Within r2SCAN+rVV10, CaZn2Sb2 (calcium zinc antimonide) (space group P-3m1) is found to have a F_vib(50 K) of 22 meV per atom, a F_vib(100 K) of 16 meV per atom, a F_vib(200 K) of -10 meV per atom, a F_vib(298 K) of -47 meV per atom, a F_vib(600 K) of -205 meV per atom and a F_vib(1000 K) of -474 meV per atom.

Zr3NiO (zirconium nickel oxide) (space group Cmcm) was studied in r²SCAN, where its F_vib(50 K) equals 38 meV per atom, its F_vib(100 K) equals 35 meV per atom, its F_vib(200 K) equals 20 meV per atom, its F_vib(298 K) equals -6 meV per atom, its F_vib(600 K) equals -127 meV per atom and its F_vib(1000 K) equals -345 meV per atom.

simmonsite Na2LiAlF6 was studied in r²SCAN, where its F_vib(50 K) equals 57 meV per atom, its F_vib(100 K) equals 55 meV per atom, its F_vib(200 K) equals 45 meV per atom, its F_vib(298 K) equals 27 meV per atom, its F_vib(600 K) equals -67 meV per atom and its F_vib(1000 K) equals -249 meV per atom.

Within r²SCAN, Cu3VTe3Se (space group R3m) is found to have a F_vib(50 K) of 27 meV per atom, a F_vib(100 K) of 22 meV per atom, a F_vib(200 K) of 0.0 meV per atom, a F_vib(298 K) of -33 meV per atom, a F_vib(600 K) of -179 meV per atom and a F_vib(1000 K) of -432 meV per atom.